Computed values

formula, space group, functional, cV(298 K) [J/g·K]
monoclinic MgBa₂Si₂O₇, -, r2SCAN, 0.454
rhombohedral LaSrAsSe, R3m, r2SCAN+rVV10, 0.254
monoclinic CoCaSrN₂, C2/m, r2SCAN, 0.488
monoclinic BaNpP₂O₈, C2/c, r2SCAN, 0.361
monoclinic NiMgSi₂O₆, C2/c, r2SCAN+U, 0.690
orthorhombic BeRbF₃, P2₁2₁2₁, r2SCAN, 0.638
monoclinic Na₂Si₂O₅, P2₁/c, r2SCAN, 0.839
orthorhombic SnGa₂O₄, Ama2, r2SCAN, 0.418
orthorhombic BiSF, Pnma, r2SCAN+rVV10, 0.268
rhombohedral ScTlSe₂, R3̄m, r2SCAN+rVV10, 0.236
tetragonal BaGeP₂, I4̄2d, r2SCAN+rVV10, 0.336
trigonal ZnS₂O₆F₂, P3̄, r2SCAN+rVV10, 0.682
monoclinic AgKP₂O₆, P2₁/c, r2SCAN, 0.561
cubic ordered Cd₀.₂₅Zn₀.₇₅Se, P4̄3m, r2SCAN, 0.305
tetragonal ZnMg₂N₂, I4/mmm, r2SCAN, 0.681
K2ReI6, P21/c, r2SCAN+rVV10, 0.215
rhombohedral SnIn₂CoO₆, R3, r2SCAN+U, 0.389
orthorhombic Mo₂O₅, Pmmn, r2SCAN+U+rVV10, 0.469
orthorhombic Ga₂Ca₂O₅, Ima2, r2SCAN, 0.590
NiTiF6, R-3, r2SCAN+U, 0.737
monoclinic Y₂LaLi₃Se₆, C2/m, r2SCAN, 0.354
Ca3C3Se, P1, r2SCAN, 0.587
KLi6IrO6, R-3m, r2SCAN, 0.683
PbFCl-type SmOCl, -, r2SCAN, 0.322
NaCl-type HoN, -, r2SCAN, 0.234
orthorhombic DyLiO₂, Pnma, r2SCAN, 0.389
B2S3, P21/c, r2SCAN+rVV10, 0.736
orthorhombic RbPSeS₂, Immm, r2SCAN+rVV10, 0.427
rhombohedral Ag₂ZnC₂O₆, R3̄, r2SCAN, 0.465
monoclinic Ti₆Ba₂O₁₃, C2/m, r2SCAN+U, 0.524
Ti(IO3)4, P-1, r2SCAN+rVV10, 0.433
rhombohedral K₂ZrB₂O₆, R3̄m, r2SCAN, 0.652